Within DD-r2SCAN, Mg on In's site next to a vacancy of In in bixbyite In2O3 (space group Ia-3) (on the In site with 6 O neighbours at a mean 2.18 Å and the In site with 6 O neighbours at a mean 2.19 Å, net spin 3 μB at charge +1 and 2 μB at charge 0) (remark: the same atoms are lower as another defect; such values missed their lab check) is found to have a full width at half maximum of the emission band at 0 K for electron capture at charge +1 of 0.48 eV.